Q: What does GGA-PBEsol give for Hf₄InC₃ (hafnium indium carbide) (space group P6₃/mmc, #194)?
A: The D(E) averaged from about 0.4 eV below to about 0.4 eV above EF is 0.214 states/eV per atom.

Task: estimate the GGA-PBEsol result for CuNiO₂ (copper nickel oxide) (space group C2/m, #12).
Answer: cell volume per atom 10 Å3/atom

Task: estimate the r2SCAN+D3(BJ) result for 1T-HfTe₂ (+1.6% uniaxial strain along [11-20]).
Answer: average strain perpendicular to the loading direction -0.333 %

Q: What does r²SCAN give for ordered SnCdSe₀.₅Te₁.₅ (space group R3̄m, #166) (on the lattice of Sn2Hg2SeTe3)?
A: The nearest-neighbor distance averaged over all atoms is 3.043 Å and the average distance from the Cd site to its 6 nearest neighbors is 2.994 Å.